* Lu2ScBiO6 in R3: r2SCAN+rVV10 formation energy per atom -3.2 eV atom⁻¹
* LaAlTe2 in Pm, -3.6% uniaxial strain along [001]: PBEsol (remark: without LO-TO splitting) highest Γ-point phonon frequency 292 cm⁻¹
* MgBeSi2P4 in I-4: PET-OMAD-S (machine-learned potential) formation energy per atom -0.4 eV atom⁻¹
* Eu2Cu2SiGe in P-6m2: PBEsol+U volume per atom 21 Å³ per atom
* CdTi4SnC2 in P-6m2: HSE06 (remark: doubtful: it includes the strain energy of another functional's geometry) formation energy per atom -0.8 eV atom⁻¹
* Sc3FeO in Pm-3m, -1.5% biaxial strain in the (111) plane, other dimensions held: SOGGA11 DOS near EF (about ±0.2 eV) 1.170 states/eV per atom, spin polarization near EF 19.66 %, maximum site-projected spin moment 2.045 μB, ΔE vs. the undeformed cell 6.582 meV per atom, mean biaxial stress (tension positive) -3.518 GPa
* InAl3As4 in P3m1: HSE06 computed min. direct gap 1.833 eV
* Mg2SnSiN4 in I-42m, -1.5% uniaxial strain along [100]: r2SCANh computed band gap 2.6 eV
* Y2TaNbSe8 in C2: rev-vdW-DF2 (remark: doubtful: it includes the strain energy of another functional's geometry) formation energy per atom -1.1 eV atom⁻¹
* MgYPdAg in F-43m: r2SCAN electron-phonon coupling parameter 0.796, electronic mean free path at room temperature 4.422 nm
* NbGeAs in I4mm: optB88-vdW volume per atom 17 Å³ per atom
* Nb3Mo2Co in P4/mmm: HSE06 (remark: without LO-TO splitting) highest Γ-point phonon frequency 272 cm⁻¹
* Ru4Al3Si in Pmmm: PET-OMat-S (machine-learned potential) (remark: without LO-TO splitting) highest Γ-point phonon frequency 357 cm⁻¹
* BaLa2SnO6 in R3: PBEsol lowest zone-centre optic mode frequency (negative when imaginary) 82.46 cm⁻¹, one-third of the trace of the high-frequency dielectric tensor 4.410, mean long-wavelength refractive index 2.100, extraordinary minus ordinary refractive index -0.074
* SnGe7Si4 in P1, +1.6% biaxial strain in the (001) plane: PBEsol volume per atom 23 Å³ per atom
* Zr3S2Se4 in P-3m1, +2% biaxial strain in the (0001) plane, other dimensions held: r2SCAN+rVV10 ΔE vs. the undeformed cell 9.026 meV per atom, mean biaxial stress (tension positive) 2.811 GPa